[PBEsol + Landauer transport] the Σ11 (441)/(-2-25)[1-10] asymmetric tilt grain boundary in CsCl-type NiAl (remark: the same calculation in r2SCAN missed its lab check on pure metals' clean boundaries): area-specific resistance = 0.705 fΩ m², R̄ (incident from (441) grain) = 42.6 %, R̄ (incident from (-2-25) grain) = 42.0 %, G/A (Landauer) = 0.6001 ×10¹⁵ S/m²
[optB88-vdW//r2SCAN+rVV10] methylated a-SiO2 slab modeling SiOCH, bearing 2.8 Si-CH3 groups and 1.4 OH groups per nm², pentanenitrile adsorbed, cell footprint 1.45 nm² (remark: not checked against measurements; one patch of a glass that a learned potential made; the slab may have a lower form): E_ads of the molecule (negative = bound) = -1.11 eV
[PBE0-D3(BJ)//ωB97X-D3(BJ)] vapor-phase elimination of atomic H from PHF2 to give PF2 (remark: not checked against measurements): 0 K bond dissociation energy = 3.00 eV
[rev-vdW-DF2] HI* → H* + I* on Mo(111) (remark: not checked against measurements): energy change of the surface reaction, each species adsorbed on its own = -2.42 eV
[r²SCAN] InGaZnO4 (amorphous, quench rate = 3 K/ps), O atom (bonded to 2 Ga and 2 Zn; 3.50 Å from the defect) at interstitial H (charge -1; as H on metal; nearest metals Zn at 1.6 Å, Zn at 1.8 Å, Ga at 3.0 Å, Zn at 3.4 Å and Zn at 3.4 Å) (remark: not checked against measurements; a learned potential made the glass; usually not the lowest form at this charge; includes a lasting rearrangement of the glass; without the cell's charged background, about 0.2 eV higher per unit of positive charge; with the core hole its sign may differ): O 1s binding energy shift in the initial-state approximation, relative to the O mean in the pristine film = 0.77 eV, initial-state O 1s core-level binding energy shift relative to the same atom in the defect-free structure = 0.15 eV
[HSE06-D3//r2SCAN+rVV10] Hf(NEtMe)4 adsorbed on amorphous Al2O3 with 7.2 F per nm², intact molecule, surface coverage 0.45 nm^-2 (remark: not checked against measurements; one small patch, and a learned potential made the glass; the surface is metastable, as it has a lower form; a bond of the surface opens): adsorption energy (negative if bound) = -2.78 eV
[rev-vdW-DF2] ethylcyclopentadienyl (EtCp) adlayer on Ni(111), 0.85 nm² of surface per periodic cell (remark: not checked against measurements): mean formation energy per adsorbate at 1.2 per nm², against CH4(g) and H2(g) = 5.20 eV, mean formation energy per adsorbate at 2.4 per nm², against CH4(g) and H2(g) = 5.41 eV, mean formation energy per adsorbate at 3.5 per nm², against CH4(g) and H2(g) = 5.98 eV
[HSE06] α-N4Si3 in #159, Y on the Si site, 6c site, 4-fold coordinated by nitrogen, average site–N distance 1.74 Å (remark: the host's gap may be too narrow; not checked against measurements): (0/-) thermodynamic transition level above the valence band edge = 1.47 eV, (0/-) thermodynamic transition level below the conduction band edge = 4.66 eV
[r2SCAN+rVV10//rev-vdW-DF2] NH3 adsorbed on Si-terminated hexagonal MoSi2(10-11) (remark: the same calculation in rev-vdW-DF2 missed its lab check): adsorption energy E_ads (negative = bound) = -1.10 eV
[PBEsol ΔSCF on r2SCAN+rVV10 geometries] Ru(0001) with one hcp-bound O atom per four top-layer Ru atoms (2×2 periodicity), I atom (in ITi; bonded to Ti) of reacted TiI4 (split into ITi (on O and Ru) and 3 × I (on Ru)), 0.99 nm⁻² coverage (remark: not checked against measurements; other products may be lower): core-level I 3d5/2 binding-energy shift (relative to I bonded to Ti in gaseous titanium tetraiodide, after adding the adsorbate-free surface's work function) = -1.79 eV
[RPBE-D3(0) on r2SCAN+rVV10 geometries] one Cl atom on free-standing monolayer h-BN with a divacancy, activated complex for permeation (remark: bonds of the sheet break open): net spin moment = 1 Bohr magnetons
[RPBE] Cu adatom on the (210) surface of fcc Cu, bulk-terminated surface (remark: the same calculation in r2SCAN missed its lab check; this ideal face wouldn't be stable in equilibrium): migration barrier along [001] = 0.61 eV, Em⊥, migration barrier perpendicular to the [001] direction = 0.76 eV
[LAK on r2SCAN geometries] amorphous In-Ga-O with In:Ga = 1:1, O atom (bonded to 1 In and 2 Ga; 3.02 Å from the defect) at an O vacancy (charge 0; the missing O was bonded to 3 Ga; nearest metals Ga at 1.5 Å, Ga at 1.7 Å, Ga at 2.5 Å, In at 3.0 Å and Ga at 3.3 Å) (remark: such values missed their lab check; a learned potential made the glass): C_Q (e²qQ/h) of ¹⁷O = 5.54 MHz
[LC-ωPBE-D3(BJ)/SMD//B3LYP-D4] the aqueous oxidation of the Si-Si bond of SiH2(OH)-Si(GeH3)3 (a cluster model of SiGe) by peracetic acid, 3 further explicit waters, etchant at 1 mol/L, multistep oxidation (remark: this method missed its lab check; in ωB97M-V/SMD it lies below a neighboring minimum, so is no barrier from that side): first transition-state Gibbs energy referenced to infinitely separated reactants (silicon–oxygen bond formation and 2 hydrogen transfers, 25 °C) = 60.8 kJ/mol
[ωB97X-D3(BJ)] product complex of the gas-phase reaction Ti(N(CH3)2)4 + Si(OH)(NH2)3 → Ti(OSi(NH2)3)(N(CH3)2)3 + HN(CH3)2, singlet; second reactant: a molecular model of a silanol on nitride; surface modeled: silicon nitride: entropy difference ΔS vs. free reactants (298 K, 1 bar) = -212.5 J/(mol K), Σq_Hirshfeld (atoms of reactant 1) = 0.15 e
[HSE06 on r2SCAN geometries] amorphous In-Ga-Zn oxide (In:Ga:Zn = 1:4:1), O atom (neighbours Ga at 1.85 Å (which has 5 O), Ga at 1.93 Å (6 O), In at 2.31 Å (5 O); 2.59 Å from the defect) at interstitial H (charge -1; as H on metal; nearest metals In at 1.9 Å, In at 2.0 Å, Zn at 2.8 Å, In at 2.9 Å and Ga at 3.2 Å) (remark: such values missed their lab check; a learned potential made the glass; usually not the lowest form at this charge): C_Q (e²qQ/h) of ¹⁷O = -4.93 MHz, electric field gradient asymmetry parameter = 0.70